Calculated properties

Q: What does rev-vdW-DF2 give for a neutral hafnium-site vacancy (VHf) (14-fold site) in AuFe$_2$Hf$_5$ in I4/mcm, #140 (32-atom supercell, referenced to the pure elements) (remark: doubtful: it includes the strain energy of another functional's geometry)?
A: The E$_f$ is 2.26 eV.

Task: estimate the r2SCAN result for a neutral oxygen-site vacancy (VO) (next to 2 Ge and 1 Ti) in TiGeO$_4$ in Pmc2$_1$, #26 (24-atom supercell, referenced to the pure elements).
Answer: E$_f$ 3.64 eV

Task: estimate the MACE-MPA-0 (machine-learned potential) result for a neutral iodine-site vacancy (VI) in Cu$_2$AgI$_4$ in P-42m, #111 (28-atom supercell, referenced to the pure elements).
Answer: E$_f$ 0.91 eV

Task: estimate the rev-vdW-DF2 result for a neutral selenium-site vacancy (VSe) in Y$_4$TeSe$_2$ in R-3m, #166 (28-atom supercell, referenced to the pure elements) (remark: doubtful: it includes the strain energy of another functional's geometry).
Answer: E$_f$ 4.35 eV

Q: What does SevenNet-0 (machine-learned potential) give for a neutral niobium-site vacancy (VNb) in RhNbP in Pnma, #62 (24-atom supercell, referenced to the pure elements)?
A: The E$_f$ is 1.07 eV.

Task: estimate the optPBE-vdW result for a neutral Se vacancy (site 3 of 3) in Pb3SnSSe3 in Pmm2 (32-atom cell, from the pure elements) (remark: doubtful: it includes the strain energy of another functional's geometry).
Answer: E$_f$ 2.14 eV

Q: What does HSE06 give for neutral nitrogen in an interstitial position ($\mathrm{N_{i}}$) in NiTi$_2$ in I4/mcm, #140 (nickel-rich, 24 atoms/cell) (remark: doubtful: it includes the strain energy of another functional's geometry)?
A: The E$_f$ is -2.48 eV.

Q: What does r2SCAN give for a neutral germanium-on-iron antisite defect (GeFe) in FeMnCaGe$_2$ in I-4m2, #119 (25-atom supercell, referenced to the pure elements)?
A: The E$_f$ is 0.07 eV.